DFT results

| formula | symmetry | functional | remark | ω_max(Γ) [cm⁻¹] |
|---|---|---|---|---|
| NaFePb2O6 | R3, rhombohedral | DFT-PBEsol | doubtful; without LO-TO splitting | 584 |